DFT results

Compound & Space group & System & Theory & Remark & Harmonic average of the effective mass of holes over crystal directions [mₑ] \\
\hline
RaCaScPO$_{6}$ & F$\bar{4}$3m & in the RaCaScSbO$_{6}$ lattice & DFT (PBEsol) & doubtful & 1.521 \\
PbZn$_{5}$Se$_{2}$Te$_{4}$ & P3m1 & - & r2SCAN meta-GGA & - & 0.339 \\
C$_{10}$H$_{18}$Br$_{2}$N$_{4}$S$_{2}$Sn & P$\bar{1}$ & - & rVV10 & doubtful: the cell's symmetry or starting geometry may have kept it from a lower structure & 4.265 \\
α-cristobalite-like CO2 & P41212 & - & WC & - & 1.412 \\